Computed values

[DFT-LDA] Cd2HgSSe2 (space group I-4m2, No. 119) (remark: doubtful: it includes the strain energy of another functional's geometry): formation energy = -0.45 eV/atom